PBE run on ordered PtGe0.5Si0.5 (Pmn2_1), -1% isotropic strain within the (010) plane finished: longest Ge bond length in the first coordination shell = 2.996 angstrom, εzz (z normal to the (010) plane) = 1.180 %